Calculated properties

## cubic boron nitride, Y$_\text{B}$ defect, N$_{defect}$ = 1E+20 cm-3, zero defect charge
r2SCAN + T-matrix and Boltzmann transport results
remark: this method missed its lab check
mean phonon-defect scattering rate from the mass change alone (3 THz): 1.2 ns⁻¹
mean phonon-defect scattering rate from the mass change alone (4 THz): 5.2 ns⁻¹
mean phonon-defect scattering rate from the mass change alone (6 THz): 97 ns⁻¹
mean phonon-defect scattering rate from the mass change alone (8 THz): 600 ns⁻¹
mean phonon-defect scattering rate from the mass change alone (12 THz): 83 ns⁻¹
mean phonon-defect scattering rate from the mass change alone (16 THz): 60 ns⁻¹

## 3C-SiC (F-43m), In on C's site, charge +2, 3 unpaired electrons, no free-carrier scattering, 1e20 defects/cm³
r2SCAN + T-matrix and Boltzmann transport results
remark: this method missed its lab check on dopants that give free carriers; leaves out scattering by the defect's spin or reorientation
mean phonon-defect scattering rate from the mass change alone (2 THz): 1.1 ns⁻¹
mean phonon-defect scattering rate from the mass change alone (3 THz): 9.2 ns⁻¹
mean phonon-defect scattering rate from the mass change alone (4 THz): 68 ns⁻¹
mean phonon-defect scattering rate from the mass change alone (6 THz): 320 ns⁻¹
mean phonon-defect scattering rate from the mass change alone (8 THz): 84 ns⁻¹
mean phonon-defect scattering rate from the mass change alone (12 THz): 73 ns⁻¹

## AlN (aluminium nitride), Co$_\text{Al}$ defect, defect density 1e20 cm-3, -1 charge state, 3 unpaired spins, electron-phonon scattering not included
HSE06 (partly with r2SCAN force constants) + T-matrix and Boltzmann transport results
remark: the same calculation in r2SCAN missed its lab check on dopants that give free carriers; leaves out scattering by the defect's spin or reorientation
mean phonon-defect scattering rate from the mass change alone (2 THz): 0.18 ns⁻¹
mean phonon-defect scattering rate from the mass change alone (3 THz): 1.1 ns⁻¹
mean phonon-defect scattering rate from the mass change alone (4 THz): 4.9 ns⁻¹
mean phonon-defect scattering rate from the mass change alone (6 THz): 74 ns⁻¹
mean phonon-defect scattering rate from the mass change alone (8 THz): 54 ns⁻¹
mean phonon-defect scattering rate from the mass change alone (12 THz): 45 ns⁻¹

## sapphire (aluminum(III) oxide), Ge$_\text{Al}$ defect, N$_{defect}$ = 1e20 cm^-3, charge state +1, free-carrier scattering omitted
r2SCAN + T-matrix and Boltzmann transport results
remark: this method missed its lab check on dopants that give free carriers
mean phonon-defect scattering rate from the mass change alone (2 THz): 0.24 ns⁻¹
mean phonon-defect scattering rate from the mass change alone (3 THz): 1.6 ns⁻¹
mean phonon-defect scattering rate from the mass change alone (4 THz): 8.0 ns⁻¹
mean phonon-defect scattering rate from the mass change alone (6 THz): 140 ns⁻¹
mean phonon-defect scattering rate from the mass change alone (8 THz): 87 ns⁻¹
mean phonon-defect scattering rate from the mass change alone (12 THz): 39 ns⁻¹

## zinc-blende aluminum monophosphide, C$_\text{P}$ defect, N$_{defect}$ = 1e20 cm^-3, charge state -1, free-carrier scattering omitted
HSE06 (partly with r2SCAN force constants) + T-matrix and Boltzmann transport results
remark: the same calculation in r2SCAN missed its lab check on dopants that give free carriers
mean phonon-defect scattering rate from the mass change alone (1 THz): 0.016 ns⁻¹
mean phonon-defect scattering rate from the mass change alone (1.5 THz): 0.085 ns⁻¹
mean phonon-defect scattering rate from the mass change alone (2 THz): 0.28 ns⁻¹
mean phonon-defect scattering rate from the mass change alone (3 THz): 1.8 ns⁻¹
mean phonon-defect scattering rate from the mass change alone (4 THz): 8.5 ns⁻¹
mean phonon-defect scattering rate from the mass change alone (6 THz): 25 ns⁻¹

## bixbyite diindium trioxide (No. 206), B$_\text{In}$ defect, In site symmetry C2, defect charge 0, B off-site (interstitial + vacancy type), N$_{def}$ = 1e20 cm^-3
PBEsol (partly with r2SCAN force constants) + T-matrix and Boltzmann transport results
remark: the same calculation in r2SCAN missed its lab check
mean phonon-defect scattering rate from the mass change alone (0.5 THz): 0.014 ns⁻¹
mean phonon-defect scattering rate from the mass change alone (1 THz): 0.20 ns⁻¹
mean phonon-defect scattering rate from the mass change alone (1.5 THz): 0.92 ns⁻¹
mean phonon-defect scattering rate from the mass change alone (2 THz): 2.7 ns⁻¹
mean phonon-defect scattering rate from the mass change alone (3 THz): 11 ns⁻¹
mean phonon-defect scattering rate from the mass change alone (4 THz): 34 ns⁻¹

## diamond (carbon), Al$_\text{C}$ defect, N$_{defect}$ = 1e20 cm^-3, charge state -1, free-carrier scattering omitted
r2SCAN + T-matrix and Boltzmann transport results
remark: this method missed its lab check on dopants that give free carriers
mean phonon-defect scattering rate from the mass change alone (4 THz): 0.071 ns⁻¹
mean phonon-defect scattering rate from the mass change alone (6 THz): 0.42 ns⁻¹
mean phonon-defect scattering rate from the mass change alone (8 THz): 1.6 ns⁻¹
mean phonon-defect scattering rate from the mass change alone (12 THz): 18 ns⁻¹
mean phonon-defect scattering rate from the mass change alone (16 THz): 95 ns⁻¹
mean phonon-defect scattering rate from the mass change alone (24 THz): 56 ns⁻¹

## Ge (germanium), Hf$_\text{Ge}$ defect, q = 0, Hf displaced into an interstitial–vacancy-like geometry, n$_{def}$ = 1 × 10²⁰ cm⁻³
PBEsol (partly with r2SCAN force constants) + T-matrix and Boltzmann transport results
remark: the same calculation in r2SCAN missed its lab check; rough, as its electronic state depends on the k-points; the host's gap nearly or wholly closes in this functional; rough, as an atom is too loosely held to be harmonic; sensitive to a small gap between the defect's levels
mean phonon-defect scattering rate from the mass change alone (0.5 THz): 0.032 ns⁻¹
mean phonon-defect scattering rate from the mass change alone (1 THz): 0.82 ns⁻¹
mean phonon-defect scattering rate from the mass change alone (1.5 THz): 19 ns⁻¹
mean phonon-defect scattering rate from the mass change alone (2 THz): 39 ns⁻¹
mean phonon-defect scattering rate from the mass change alone (3 THz): 18 ns⁻¹
mean phonon-defect scattering rate from the mass change alone (4 THz): 12 ns⁻¹

## ZnO (zinc monoxide), As$_\text{O}$ defect, charge-neutral paramagnetic centers with 1 unpaired electron, N$_{def}$ = 1×10^20 cm^-3
r2SCAN + T-matrix and Boltzmann transport results
remark: this method missed its lab check; leaves out scattering by the defect's spin or reorientation; the longest shear waves are probably too slow
mean phonon-defect scattering rate from the mass change alone (0.5 THz): 0.010 ns⁻¹
mean phonon-defect scattering rate from the mass change alone (1 THz): 0.16 ns⁻¹

## ZnInGaO$_{4}$ (IGZO) (No. 160), Er$_\text{Zn}$ defect, ordered host, 1×10²⁰ defects per cm³ in charge state +1, excluding free-carrier scattering
r2SCAN + T-matrix and Boltzmann transport results
remark: this method missed its lab check on dopants that give free carriers; the real, disordered material conducts heat much less well
mean phonon-defect scattering rate from the mass change alone (0.5 THz): 0.013 ns⁻¹
mean phonon-defect scattering rate from the mass change alone (1 THz): 0.27 ns⁻¹
mean phonon-defect scattering rate from the mass change alone (1.5 THz): 2.2 ns⁻¹
mean phonon-defect scattering rate from the mass change alone (2 THz): 23 ns⁻¹
mean phonon-defect scattering rate from the mass change alone (3 THz): 44 ns⁻¹
mean phonon-defect scattering rate from the mass change alone (4 THz): 43 ns⁻¹

## monoclinic ZrO2 (P21/c), B on Zr's site, charge -1, B relaxed off the site, like an interstitial beside a vacancy, no free-carrier scattering, 1e20 defects/cm³
HSE06 (partly with r2SCAN force constants) + T-matrix and Boltzmann transport results
remark: the same calculation in r2SCAN missed its lab check on dopants that give free carriers; the host's anharmonic force constants fit less well than usual
mean phonon-defect scattering rate from the mass change alone (1.5 THz): 0.33 ns⁻¹
mean phonon-defect scattering rate from the mass change alone (2 THz): 0.99 ns⁻¹
mean phonon-defect scattering rate from the mass change alone (3 THz): 5.1 ns⁻¹
mean phonon-defect scattering rate from the mass change alone (4 THz): 16 ns⁻¹
mean phonon-defect scattering rate from the mass change alone (6 THz): 65 ns⁻¹
mean phonon-defect scattering rate from the mass change alone (8 THz): 64 ns⁻¹

## cubic BAs (F-43m), Fe on B's site, neutral, 1 unpaired electron, 1e20 defects/cm³
HSE06 (partly with r2SCAN force constants) + T-matrix and Boltzmann transport results
remark: the same calculation in r2SCAN missed its lab check; leaves out scattering by the defect's spin or reorientation; rough, as its spin state depends on the k-points
mean phonon-defect scattering rate from the mass change alone (1.5 THz): 0.085 ns⁻¹
mean phonon-defect scattering rate from the mass change alone (2 THz): 0.30 ns⁻¹
mean phonon-defect scattering rate from the mass change alone (3 THz): 2.3 ns⁻¹
mean phonon-defect scattering rate from the mass change alone (4 THz): 16 ns⁻¹
mean phonon-defect scattering rate from the mass change alone (6 THz): 17 ns⁻¹
mean phonon-defect scattering rate from the mass change alone (8 THz): 7.3 ns⁻¹

## zinc-blende BP (F-43m), Sn on P's site, charge -1, no free-carrier scattering, 1e20 defects/cm³
r2SCAN + T-matrix and Boltzmann transport results
remark: this method missed its lab check on dopants that give free carriers
mean phonon-defect scattering rate from the mass change alone (1.5 THz): 0.32 ns⁻¹
mean phonon-defect scattering rate from the mass change alone (2 THz): 1.2 ns⁻¹
mean phonon-defect scattering rate from the mass change alone (3 THz): 10 ns⁻¹
mean phonon-defect scattering rate from the mass change alone (4 THz): 91 ns⁻¹
mean phonon-defect scattering rate from the mass change alone (6 THz): 180 ns⁻¹
mean phonon-defect scattering rate from the mass change alone (8 THz): 80 ns⁻¹

## diamond cubic Si (Fd-3m), Ta on Si's site, charge -1, 2 unpaired electrons, no free-carrier scattering, 1e20 defects/cm³
r2SCAN + T-matrix and Boltzmann transport results
remark: this method missed its lab check on dopants that give free carriers; leaves out scattering by the defect's spin or reorientation
mean phonon-defect scattering rate from the mass change alone (1 THz): 1.0 ns⁻¹
mean phonon-defect scattering rate from the mass change alone (1.5 THz): 9.0 ns⁻¹
mean phonon-defect scattering rate from the mass change alone (2 THz): 88 ns⁻¹
mean phonon-defect scattering rate from the mass change alone (3 THz): 190 ns⁻¹
mean phonon-defect scattering rate from the mass change alone (4 THz): 78 ns⁻¹
mean phonon-defect scattering rate from the mass change alone (6 THz): 72 ns⁻¹

## GaP (gallium monophosphide), S$_\text{P}$ defect, N$_{defect}$ = 1e20 cm^-3, charge state +1, free-carrier scattering omitted
PBEsol (partly with r2SCAN force constants) + T-matrix and Boltzmann transport results
remark: the same calculation in r2SCAN missed its lab check on dopants that give free carriers
mean phonon-defect scattering rate from the mass change alone (0.5 THz): 2.7e-06 ns⁻¹
mean phonon-defect scattering rate from the mass change alone (1 THz): 4.7e-05 ns⁻¹
mean phonon-defect scattering rate from the mass change alone (1.5 THz): 0.00029 ns⁻¹
mean phonon-defect scattering rate from the mass change alone (2 THz): 0.0014 ns⁻¹
mean phonon-defect scattering rate from the mass change alone (3 THz): 0.011 ns⁻¹

## MgO (magnesium monoxide), Sn$_\text{Mg}$ defect, N$_{defect}$ = 1E+20 cm-3, zero defect charge
HSE06 (partly with r2SCAN force constants) + T-matrix and Boltzmann transport results
remark: the same calculation in r2SCAN missed its lab check
mean phonon-defect scattering rate from the mass change alone (2 THz): 2.3 ns⁻¹
mean phonon-defect scattering rate from the mass change alone (3 THz): 29 ns⁻¹
mean phonon-defect scattering rate from the mass change alone (4 THz): 370 ns⁻¹
mean phonon-defect scattering rate from the mass change alone (6 THz): 70 ns⁻¹
mean phonon-defect scattering rate from the mass change alone (8 THz): 29 ns⁻¹
mean phonon-defect scattering rate from the mass change alone (12 THz): 21 ns⁻¹

## GaN (gallium mononitride), Cl$_\text{N}$ defect, N$_{defect}$ = 1e20 cm^-3, charge state +2, free-carrier scattering omitted
PBEsol (partly with r2SCAN force constants) + T-matrix and Boltzmann transport results
remark: the same calculation in r2SCAN missed its lab check on dopants that give free carriers
mean phonon-defect scattering rate from the mass change alone (1 THz): 0.0045 ns⁻¹
mean phonon-defect scattering rate from the mass change alone (1.5 THz): 0.023 ns⁻¹
mean phonon-defect scattering rate from the mass change alone (2 THz): 0.075 ns⁻¹
mean phonon-defect scattering rate from the mass change alone (3 THz): 0.43 ns⁻¹
mean phonon-defect scattering rate from the mass change alone (4 THz): 2.0 ns⁻¹
mean phonon-defect scattering rate from the mass change alone (6 THz): 1.8 ns⁻¹

## beta-gallium sesquioxide (No. 12), Zn$_\text{Ga}$ defect, Ga tetrahedral site, q = -1, defect density 1e20 cm⁻³, without phonon–carrier scattering
r2SCAN + T-matrix and Boltzmann transport results
remark: this method missed its lab check on dopants that give free carriers
mean phonon-defect scattering rate from the mass change alone (1.5 THz): 0.0017 ns⁻¹
mean phonon-defect scattering rate from the mass change alone (2 THz): 0.0065 ns⁻¹
mean phonon-defect scattering rate from the mass change alone (3 THz): 0.043 ns⁻¹
mean phonon-defect scattering rate from the mass change alone (4 THz): 0.31 ns⁻¹
mean phonon-defect scattering rate from the mass change alone (6 THz): 0.47 ns⁻¹

## GaAs (gallium monoarsenide), H$_\text{As}$ defect, charge state -2, off-site H (interstitial–vacancy-like), free-carrier scattering neglected, defect concentration 1×10²⁰ cm⁻³
HSE06 (partly with r2SCAN force constants) + T-matrix and Boltzmann transport results
remark: the same calculation in r2SCAN missed its lab check on dopants that give free carriers; from a small supercell, whose images affect the defect strongly; rough, as an atom is too loosely held to be harmonic
mean phonon-defect scattering rate from the mass change alone (0.5 THz): 0.011 ns⁻¹
mean phonon-defect scattering rate from the mass change alone (1 THz): 0.18 ns⁻¹
mean phonon-defect scattering rate from the mass change alone (1.5 THz): 1.0 ns⁻¹
mean phonon-defect scattering rate from the mass change alone (2 THz): 4.8 ns⁻¹
mean phonon-defect scattering rate from the mass change alone (3 THz): 29 ns⁻¹
mean phonon-defect scattering rate from the mass change alone (4 THz): 12 ns⁻¹

## bromellite (beryllium monoxide), Hf$_\text{Be}$ defect, N$_{defect}$ = 1e20 cm^-3, charge state +2, free-carrier scattering omitted
PBEsol (partly with r2SCAN force constants) + T-matrix and Boltzmann transport results
remark: the same calculation in r2SCAN missed its lab check on dopants that give free carriers; rough, as a distortion around the defect is nearly unstable
mean phonon-defect scattering rate from the mass change alone (3 THz): 220 ns⁻¹
mean phonon-defect scattering rate from the mass change alone (4 THz): 530 ns⁻¹
mean phonon-defect scattering rate from the mass change alone (6 THz): 74 ns⁻¹
mean phonon-defect scattering rate from the mass change alone (8 THz): 45 ns⁻¹
mean phonon-defect scattering rate from the mass change alone (12 THz): 54 ns⁻¹
mean phonon-defect scattering rate from the mass change alone (16 THz): 66 ns⁻¹

## zinc-blende Ge$_{0.5}$Si$_{0.5}$ (No. 216), Cu$_\text{Ge}$ defect, ordered host, 1×10²⁰ defects per cm³ in charge state -1, excluding free-carrier scattering
r2SCAN + T-matrix and Boltzmann transport results
remark: this method missed its lab check on dopants that give free carriers; rough, as its electronic state depends on the k-points; the real, disordered material conducts heat much less well; sensitive to a small gap between the defect's levels
mean phonon-defect scattering rate from the mass change alone (0.5 THz): 0.00015 ns⁻¹
mean phonon-defect scattering rate from the mass change alone (1 THz): 0.0026 ns⁻¹
mean phonon-defect scattering rate from the mass change alone (1.5 THz): 0.015 ns⁻¹
mean phonon-defect scattering rate from the mass change alone (2 THz): 0.063 ns⁻¹
mean phonon-defect scattering rate from the mass change alone (3 THz): 0.91 ns⁻¹
mean phonon-defect scattering rate from the mass change alone (4 THz): 1.8 ns⁻¹